Simulation summary

According to DD-r2SCAN, the Be-vacancy pair (Be_C–Vac_C) in cubic diamond (C) (net spin 2 μB at charge -2 and 1 μB at charge -3) (remark: an unsure charge correction; from an extrapolated curve; such barriers missed their lab check, and real ones can be far lower) has a classical capture barrier from the configuration-coordinate curves (electron capture at charge -2) of 0.17 eV.

According to HISS, the Pt-C pair (Pt_Si–C_i) in diamond cubic Si (net spin 1 μB at charge +1 and 0 μB at charge 0, in a metastable form at charge +1) (remark: the same atoms are lower as another defect; the spin is unsure; from an extrapolated curve; such barriers missed their lab check, and real ones can be far lower) has a classical capture barrier from the configuration-coordinate curves (hole capture at charge 0) of 0.02 eV.

At the HSE06 level, a Co atom occupying an Al lattice site (Co_Al) in rhombohedral LaAlO3 [R-3c] (net spin 0 μB at charge 0 and 1 μB at charge -1, in a metastable form at charge -1) (remark: a lower electronic state was found; from an extrapolated curve; such barriers missed their lab check, and real ones can be far lower) shows a classical capture barrier from the configuration-coordinate curves (electron capture at charge 0) of 0.16 eV.

At the r2SCAN level, interstitial Ta (Ta_i) in beta-Si3N4 (net spin 2 μB at charge +3 and 3 μB at charge +2) (remark: such barriers missed their lab check, and real ones can be far lower) shows a classical capture barrier from the configuration-coordinate curves (hole capture at charge +2) of 0.08 eV and a Marcus capture barrier (hole capture at charge +2) of 0.08 eV.

According to HISS, a N atom occupying a S lattice site (N_S) in sphalerite (ZnS) (net spin 0 μB at charge +1 and 1 μB at charge 0) (remark: it has rearranged away from the named sites; a lower electronic state was found; the carrier changes its orbital on the way; one vibration describes it poorly; such barriers missed their lab check, and real ones can be far lower) has a classical capture barrier from the configuration-coordinate curves (hole capture at charge 0) of 1.13 eV.

At the DD-r2SCAN level, the Ti-vacancy pair (Ti_Hf–Vac_O) in monoclinic HfO2 (on the O site with 3 Hf neighbours at a mean 2.08 Å, net spin 0 μB at charge +2 and 1 μB at charge +1) (remark: the host also self-traps holes; such barriers missed their lab check, and real ones can be far lower) shows a classical capture barrier from the configuration-coordinate curves (hole capture at charge +1) of 1.35 eV and a Marcus capture barrier (hole capture at charge +1) of 1.23 eV.

According to DD-r2SCAN, a Zn atom occupying a Sn lattice site (Zn_Sn) in rutile SnO2 (net spin 3 μB at charge +1 and 2 μB at charge 0) (remark: the same atoms are lower as another defect; the carrier changes its orbital on the way; from an extrapolated curve; such barriers missed their lab check, and real ones can be far lower) has a classical capture barrier from the configuration-coordinate curves (electron capture at charge +1) of 0.51 eV and a classical capture barrier from the configuration-coordinate curves (hole capture at charge 0) of 0.00 eV.

At the HSE06 level, the C-vacancy pair (C_Si–Vac_O) in alpha-quartz SiO2 (net spin 0 μB at charge +2 and 1 μB at charge +1, in a metastable form at charge +2) (remark: one charge is never the lowest (negative U); the carrier changes its orbital on the way; one vibration describes it poorly; such barriers missed their lab check, and real ones can be far lower) shows a classical capture barrier from the configuration-coordinate curves (hole capture at charge +1) of 0.11 eV and a Marcus capture barrier (hole capture at charge +1) of 0.03 eV.

According to HSE06, the C-H pair (C_O–H_i) in β-Ga2O3 [C2/m] (on the O site with 3 Ga neighbours at a mean 1.91 Å, net spin 1 μB at charge 0 and 0 μB at charge -1) (remark: one charge is never the lowest (negative U); such barriers missed their lab check, and real ones can be far lower) has a classical capture barrier from the configuration-coordinate curves (electron capture at charge 0) of 0.08 eV and a Marcus capture barrier (electron capture at charge 0) of 0.09 eV.

At the HSE06 level, interstitial Al in α-Al2O3 [R-3c] (net spin 0 μB at charge +3 and 1 μB at charge +2) (remark: one charge is never the lowest (negative U); such barriers missed their lab check, and real ones can be far lower) shows a classical capture barrier from the configuration-coordinate curves (hole capture at charge +2) of 2.02 eV.

According to HISS, the P-vacancy pair (P_C–Vac_C) in 4H-SiC (on the hexagonal site of C and the hexagonal site of C, net spin 1 μB at charge 0 and 0 μB at charge -1) (remark: one charge is never the lowest (negative U); such barriers missed their lab check, and real ones can be far lower) has a classical capture barrier from the configuration-coordinate curves (electron capture at charge 0) of 0.09 eV and a Marcus capture barrier (electron capture at charge 0) of 0.06 eV.

According to HISS, an Au atom occupying a Mg lattice site (Au_Mg) in periclase (MgO) (net spin 2 μB at charge +1 and 1 μB at charge 0) (remark: the spin is unsure; the carrier changes its orbital on the way; from an extrapolated curve; such barriers missed their lab check, and real ones can be far lower) has a classical capture barrier from the configuration-coordinate curves (electron capture at charge +1) of 2.13 eV.

According to DD-r2SCAN, interstitial Ti (Ti_i) in cubic GaAs (net spin 2 μB at charge +2 and 3 μB at charge +1) (remark: from an extrapolated curve; such barriers missed their lab check, and real ones can be far lower) has a classical capture barrier from the configuration-coordinate curves (hole capture at charge +1) of 0.36 eV.

At the HSE06 level, an Ag atom occupying an In lattice site (Ag_In) in c-In2O3 (on the In site with 6 O neighbours at a mean 2.19 Å, net spin 1 μB at charge +1 and 0 μB at charge 0, in a metastable form at charge +1) (remark: the host also self-traps holes; from an extrapolated curve; such barriers missed their lab check, and real ones can be far lower) shows a classical capture barrier from the configuration-coordinate curves (hole capture at charge 0) of 0.00 eV.

At the HISS level, the In-In pair (In_Ge–In_Ge) in diamond-cubic Ge (net spin 0 μB at charge 0 and 1 μB at charge -1) (remark: the pair isn't bound at some charges; from an extrapolated curve; such barriers missed their lab check, and real ones can be far lower) shows a classical capture barrier from the configuration-coordinate curves (electron capture at charge 0) of 0.22 eV.

At the r2SCAN level, the vacancy-F pair (Vac_Ga–F_i) in wurtzite GaN [P63mc] (net spin 1 μB at charge -1 and 0 μB at charge -2) (remark: the spin is unsure; such barriers missed their lab check, and real ones can be far lower) shows a classical capture barrier from the configuration-coordinate curves (electron capture at charge -1) of 0.06 eV, a Marcus capture barrier (electron capture at charge -1) of 0.11 eV and a Marcus capture barrier (hole capture at charge -2) of 0.68 eV.

According to HISS, the F-F pair (F_i–F_i) in InGaZnO4 [P2/m] (with its cations ordered, net spin 0 μB at charge 0 and 1 μB at charge -1, in a metastable form at charge 0) (remark: a lower electronic state was found; it has rearranged away from the named sites; one charge is never the lowest (negative U); one vibration describes it poorly; such barriers missed their lab check, and real ones can be far lower) has a classical capture barrier from the configuration-coordinate curves (electron capture at charge 0) of 1.86 eV and a classical capture barrier from the configuration-coordinate curves (hole capture at charge -1) of 0.80 eV.

According to HSE06, a Se atom occupying an O lattice site (Se_O) in baddeleyite (ZrO2) (on the O site with 3 Zr neighbours at a mean 2.09 Å, net spin 0 μB at charge +2 and 1 μB at charge +1, in a metastable form at charge +2) (remark: it has rearranged away from the named sites; one charge is never the lowest (negative U); the host also self-traps holes; such barriers missed their lab check, and real ones can be far lower) has a classical capture barrier from the configuration-coordinate curves (hole capture at charge +1) of 0.13 eV and a Marcus capture barrier (hole capture at charge +1) of 0.08 eV.

According to HSE06, the Y-vacancy pair (Y_Zr–Vac_O) in ordered Hf0.5Zr0.5O2 [Pc] (on the O site with 1 Hf + 2 Zr neighbours at a mean 2.11 Å, net spin 0 μB at charge +1 and 1 μB at charge 0) (remark: from an extrapolated curve; such barriers missed their lab check, and real ones can be far lower) has a classical capture barrier from the configuration-coordinate curves (electron capture at charge +1) of 0.07 eV.

At the r2SCAN level, a Re atom occupying a Ti lattice site (Re_Ti) in antiferrodistortive SrTiO3 (net spin 0 μB at charge +3 and 1 μB at charge +2) (remark: the carrier changes its orbital on the way; depends on the cell's size; may include a distortion of the host itself; from an extrapolated curve; such barriers missed their lab check, and real ones can be far lower) shows a classical capture barrier from the configuration-coordinate curves (electron capture at charge +3) of 0.00 eV.

At the HISS level, interstitial H (H_i) in zinc-blende GaP (net spin 1 μB at charge 0 and 0 μB at charge -1, in a metastable form at charge -1) (remark: one charge is never the lowest (negative U); such barriers missed their lab check, and real ones can be far lower) shows a classical capture barrier from the configuration-coordinate curves (electron capture at charge 0) of 0.14 eV, a Marcus capture barrier (electron capture at charge 0) of 0.11 eV and a Marcus capture barrier (hole capture at charge -1) of 2.28 eV.

At the HSE06 level, a Rh atom occupying an In lattice site (Rh_In) in zinc-blende InP [F-43m] (net spin 2 μB at charge 0 and 3 μB at charge -1) (remark: the spin is unsure; from an extrapolated curve; such barriers missed their lab check, and real ones can be far lower) shows a classical capture barrier from the configuration-coordinate curves (hole capture at charge -1) of 0.52 eV.

According to HISS, a C atom occupying an O lattice site (C_O) in A-La2O3 (net spin 0 μB at charge +4 and 1 μB at charge +3, in a metastable form at charge +4) (remark: one charge is never the lowest (negative U); the host also self-traps holes; such barriers missed their lab check, and real ones can be far lower) has a classical capture barrier from the configuration-coordinate curves (hole capture at charge +3) of 0.56 eV and a Marcus capture barrier (hole capture at charge +3) of 0.58 eV.

At the HSE06 level, Pt on Zn's site in wurtzite ZnO [P63mc] (net spin 1 μB at charge +1 and 0 μB at charge 0) (remark: the spin is unsure; from an extrapolated curve; such barriers missed their lab check, and real ones can be far lower) shows a classical capture barrier from the configuration-coordinate curves (hole capture at charge 0) of 0.16 eV.